Calculated properties

Q: What does r2SCAN give for Pt$_{4}$W [I4/m, #87]?
A: The density is 21.04 g/cm³, the energy above competing phases is -12 meV/atom, the cohesive energy is 6.41 eV/atom and the states at Fermi level is 0.82 per eV per atom.

Q: What does r2SCAN give for PdIrO4 [P2/m]?
A: The shear modulus is 95 GPa and the Young's modulus is 245 GPa.

Q: What does r2SCAN give for PtCu6 [R-3m]?
A: The magnetic moment is 0.00 μB/atom.

Q: What does r2SCAN give for HgCuPd$_{6}$RhRuSc$_{10}$ [P4mm, #99]?
A: The shear modulus is 44 GPa and the Young's modulus is 118 GPa.

Task: estimate the r2SCAN result for Sr$_{10}$As$_{2}$Se$_{7}$ [Pnnm, #58].
Answer: bulk modulus 40 GPa

Task: estimate the r2SCAN result for Zr$_{2}$Cu$_{3}$KO$_{6}$ [C2/m, #12].
Answer: density 4.77 g/cm³, energy above competing phases 73 meV/atom and cohesive energy 5.63 eV/atom

Q: What does r2SCAN+rVV10 give for AlCdSbS(01$\bar{1}$5) surface [R3m, #160] (remark: may be polar)?
A: The surface energy is 0.79 J/m2.

Task: estimate the r2SCAN+U result for Mg$_{4}$CuO$_{5}$(110) surface [P$\bar{1}$, #2].
Answer: surface energy 0.85 J/m2

Task: estimate the r2SCAN+rVV10 result for W$_{20}$Ta$_{26}$BaAs$_{4}$ [P4/mmm, #123].
Answer: formation energy -0.21 eV/atom

Task: estimate the r2SCAN+U result for Mo$_{5}$O$_{12}$ [P2$_{1}$3, #198].
Answer: volume 19.1 Å³/atom

Q: What does r2SCAN+rVV10 give for Be$_{4}$Te$_{3}$Se [I$\bar{4}$2m, #121]?
A: The density is 4.92 g/cm³, the energy above competing phases is 22 meV/atom and the cohesive energy is 3.78 eV/atom.

Task: estimate the r2SCAN result for GeSiO$_{4}$ [P2$_{1}$, #4].
Answer: density 3.15 g/cm³, energy above competing phases 45 meV/atom and cohesive energy 5.69 eV/atom

Q: What does HSE06 with spin-orbit coupling where it matters, at 300 K give for Al$_{2}$CdTe$_{4}$ [Pmn2$_{1}$, #31] (carriers: electrons)?
A: The density-of-states mass of the electrons in HSE06 is 0.43 mₑ.

Task: estimate the r2SCANh result for PbBaS$_{4}$ [I4, #79].
Answer: magnetic moment 0.00 μB/atom

Task: estimate the r2SCAN result for TcRe$_{3}$C$_{2}$ [P6$_{3}$/mmc, #194].
Answer: density 16.45 g/cm³, energy above competing phases -4 meV/atom, cohesive energy 7.44 eV/atom and states at Fermi level 0.26 per eV per atom

Q: What does HSE06+D3 give for PbO [Cmcm]?
A: The calculated band gap is 2.41 eV.
As measured, PbO (phase not stated) has a band gap of 2.8 eV.

Q: What does RPBE give for the (010) surface of Fe3Al2Si3 [P-1]?
A: The adsorption energy of N by RPBE is -0.58 eV.

Task: estimate the r2SCAN result for Ti$_{3}$Ac$_{4}$O$_{12}$ [R$\bar{3}$, #148].
Answer: density 8.37 g/cm³, energy above competing phases -11 meV/atom and cohesive energy 6.93 eV/atom

Task: estimate the r2SCAN+rVV10 result for BaB2S [P4/mmm].
Answer: volume 18.7 Å³/atom

Task: estimate the r2SCAN result for NdBN3H3 [P63/m].
Answer: bulk modulus 52 GPa

Task: estimate the r2SCAN result for Ag$_{14}$Sb$_{12}$O$_{37}$ [P1, #1].
Answer: magnetic moment 0.00 μB/atom

Q: What does r2SCAN give for Cs2Cd2AsTeCl [I4mm]?
A: The volume is 34.6 Å³/atom.

Q: What does the study of a defect (r2SCAN, against HSE06's band edges) give for $\mathrm{H_{i}}$ in Ti$_{8}$La$_{2}$Ca$_{5}$O$_{24}$ [Pm, #6]?
A: The defect's formation energy in mid-gap, under the growth that favours it is -0.94 eV.

Task: estimate the r2SCAN+rVV10 result for Ti$_{2}$AcCsO$_{6}$ [Pm$\bar{3}$m, #221].
Answer: density 7.17 g/cm³, energy above competing phases 99 meV/atom and cohesive energy 6.43 eV/atom